an O vacancy with added 2 F near the interface of amorphous HfO2 on amorphous Al2O3, 0.1 Å into the amorphous Al2O3 from interface 1 / DFT (r2SCAN) (remark: one site in one model; shallow levels aren't counted; includes a wider rearrangement of the stack; its depth differs with its charge) / stable charge with the Fermi level at the VBM of amorphous HfO2 2 e / stable charge with the Fermi level at the CBM of amorphous HfO2 0.00 e
cassiterite (SnO2), In_Sn, net charge 0, electron spin 1/2, roughly Cs local symmetry / r²SCAN on HSE06 geometries / net spin on all the In atoms -0.01 electrons / net spin on all the O atoms 1.03 electrons / net spin on all the Sn atoms -0.03 electrons
monolayer of WSe2, one impact of a neutral 25 eV Ar atom, incident along the normal, aimed at a point 0.1 Å from the highest atom, which is Se, on a line that passes 0.10 Å from Se at the top and 1.81 Å from W 1.7 Å below the top, slab at 0 K, at the moment of the greatest force on the projectile / r²SCAN+rVV10 on r²SCAN geometries (remark: not checked against measurements; one trajectory, not a mean) / potential energy (relative to the slab at rest and the projectile far away) 17.16 eV
interstitial N at the coincidence interface of Si-terminated CoSi2(111) with Si-terminated 3C-SiC(111), one solute atom per 1.10 nm², matched at 9:13 surface cells, rotated by 13.9°, SiC strained by 1.5% and 1.5% / RPBE (remark: not checked against measurements; an idealized interface, with no sites tried inside the SiC) / segregation energy from its most stable form, which pushes one Co off its site into an interstice, in bulk CoSi2 (negative if bound) (most stable site) -1.82 eV
a Si dangling bond (backed by two Si and one O) near the interface of HfO2 on Si(001), 0.4 Å into the Si from interface 1, the upper (001) face of Si against HfO2, total charge 0, reaction: Si-H + H2O → Si-OH + H2 / r²SCAN+rVV10 (remark: one path at one site in one model; the reactants have a lower arrangement; the start differs between HSE06 and r2SCAN; not checked against measurements) / energy of the initial state relative to the neutral passivated site alone and H2O in the gas 0.10 eV
slab of Ge(110) whose top-layer atoms are each capped with one H, etch step (*Ge)(*GeH)2Ge(NH2) + HCl(g) → (*Ge)(*GeH)GeCl(NH2) + *GeH2 (HCl breaking the Ge-Ge chain bond), in-plane cell area of 1.36 nm² / r²SCAN+rVV10 / Ge-Cl distance at the transition state (a bond that the reaction forms) 3.01 Å / Ge-H distance at the transition state (a bond that the reaction forms) 1.64 Å / Cl-H distance at the transition state (a bond that the reaction breaks) 2.17 Å / Ge-Ge distance at the transition state (a bond that the reaction breaks) 3.08 Å
formation of Co(PF3)4* and H* from CoH(PF3)4* on the Co/Si-terminated CoSi(100) slab with Co preadsorbed at an areal density of 20.5 nm⁻², A = 1.56 nm² / harmonic transition-state theory on rev-vdW-DF2 (remark: this method missed its lab check on clean surfaces' barriers; it may split as it lands; may be too fast, as any rise to the separated fragments isn't counted) / log10 of the forward rate constant in s⁻¹ (200 °C) 10.4 / log10 of the forward rate constant in s⁻¹ (300 °C) 10.8 / log10 of the forward rate constant in s⁻¹ (400 °C) 11.2
α-cristobalite SiO2(101) with a single-silanol density of 4.9 nm⁻², gain peak (mostly the O-H stretch of hydrogen-bonded OH bonded to Si; the higher in wavenumber of 2 such) in the infrared difference spectrum (after less before, reacting groups only, field normal to the surface, 20 cm-1 line width) of the step O-H* + RuCpEt(CO)2 → O-Ru(C5H5)(CO)2* + C2H6, simulation cell of 1.6 nm² / r²SCAN+rVV10 (remark: such values missed their lab check in r2SCAN+rVV10; the product may have lower forms) / harmonic wavenumber 3625 cm-1